Calculated properties

## CNbTi [R3m]
MACE-MPA-0 (machine-learned potential) results
elastic constant C11: 325.8 GPa
elastic constant C12: 141.2 GPa
elastic constant C13: 86.13 GPa
elastic constant C33: 235.7 GPa
elastic constant C44: 1.37 GPa

## CPTaV [P-6m2]
PBEsol results
remark: doubtful: the cell is unstable against strain in DFT
elastic constant C11: 188.5 GPa
elastic constant C12: 238.2 GPa
elastic constant C13: 50.74 GPa
elastic constant C33: 563.9 GPa
elastic constant C44: 56.30 GPa